LaAgIn5 [P4/mmm] by optB88-vdW -> formation energy per atom -0.27 eV per atom
Ba2Sc2O5 [P4/mmm] by MACE-MPA-0 (machine-learned potential) -> formation energy per atom -3.24 eV per atom
Au3Cu [Pmmn] by PBEsol -> formation energy per atom -0.01 eV per atom; vs measured: Au3Cu (phase not stated): formation enthalpy = -16.1 kJ/mol (298 K)
Ca2PH [P4/nmm] by HSE06 -> formation energy per atom -0.97 eV per atom
Ru3Ir2Co7 [P3m1] by PBEsol -> formation energy per atom 0.10 eV per atom
Mg4Se2STe [I-42m] by PET-OMat-S (machine-learned potential) -> formation energy per atom -1.19 eV per atom
MgY2S3 [P-3m1] by HSE06 -> formation energy per atom -1.97 eV per atom
Ga4NPAs2 [P3m1] by HSE06 (remark: doubtful: it includes the strain energy of another functional's geometry) -> formation energy per atom -0.25 eV per atom
Au8Sn3 [C2/m] by HSE06 -> formation energy per atom -0.03 eV per atom
Ca3Ag2Sn [P4/mmm] by PBEsol -> formation energy per atom -0.44 eV per atom
Sc8ZrN6 [R-3] by HSE06 -> formation energy per atom -1.68 eV per atom
HfZr5C6 [C2/m] by r²SCAN -> formation energy per atom -1.09 eV per atom